First-principles data

Formula, Space group, Case, Method, Remark, Result
tetragonal titanium niobium oxide TiNbO4, P-421m, -, DFT-PBEsol, -, largest on-site spin moment 0.001 Bohr magnetons
TiCo6Ge6, P6/mmm, -, DFT-PBE, doubtful: it includes the strain energy of another functional's geometry, formation enthalpy -0.27 eV atom⁻¹
orthorhombic intermetallic Ru3PtPdNi, Pmm2, (001)-plane biaxial strain: +1%, DFT-PBE, -, a-axis lattice constant 2.719 Å; cell parameter along the b axis 3.897 Å; length of lattice vector c 7.954 Å; ρ 13.07 g/cm³; mean nearest-neighbor separation 2.556 Å; minimum first-shell distance around Pd 2.585 Å
monoclinic Nb4CN3, Pm, (100)-plane biaxial strain: -1.5%, DFT-PBE, -, first-shell C bond distance (max.) 2.559 Å; strain perpendicular to the (100) plane 2.120 %
tetragonal intermetallic CeAlSn, I41md, (001)-plane biaxial strain: -2.4%, PET-OMat-S (machine-learned potential), -, "strain energy per atom 6.849 meV per atom; average in-plane normal stress (+ tensile, − compressive) -2.127 GPa"
monoclinic silver plumbite, C2/c, -, revPBE, -, formation enthalpy -0.49 eV atom⁻¹
HfZr3O8, Immm, -, DFT-PBE, -, harmonic mean of the directional hole effective masses 1.967 m_0; G_VRH 94.66 GPa; E_Hill 245.0 GPa
hafnium(IV) selenide, -, 2D form, SevenNet-0+D3(BJ) (machine-learned potential), -, lowest zone-center optical phonon frequency (negative if imaginary) 102.3 cm⁻¹
hexagonal intermetallic Hf2V, P-6m2, -, SevenNet-0 (machine-learned potential), -, formation enthalpy 0.24 eV atom⁻¹
monoclinic ordered W0.6Mo0.4, C2/m, (010)-plane biaxial strain: -1%, EAM (force field), -, "strain energy per atom 5.257 meV per atom; average in-plane normal stress (+ tensile, − compressive) -5.403 GPa"
tetragonal ruthenium nickel silicide RuNiSi2, P4/mmm, at 6 GPa, PET-OMat-S (machine-learned potential), -, lowest zone-center optical phonon frequency (negative if imaginary) 119.1 cm⁻¹
orthorhombic In2B2SbP3, Fmm2, -, PET-OMat-S (machine-learned potential), without LO-TO splitting, top zone-centre optical mode 692 cm⁻¹
tetragonal intermetallic LaAgPb5, P4/mmm, (001)-plane biaxial strain: +0.75%, DFT-PBEsol, -, strain perpendicular to the (001) plane -1.094 %
vacancy-ordered double perovskite cesium chlorostannate, -, -, DFT-r2SCAN, -, formation enthalpy -1.78 eV atom⁻¹
monoclinic ordered Ga1.5Al0.5O3, Cm, (100)-plane biaxial strain: +0.5%, MACE-MPA-0 (machine-learned potential), -, average volume per atom 10.6 Å³ per atom
tetragonal silicon(IV) oxide, I-4, (110)-plane biaxial strain: +0.75%, Tersoff (force field), -, "strain energy per atom 0.515 meV per atom; average in-plane normal stress (+ tensile, − compressive) 0.670 GPa"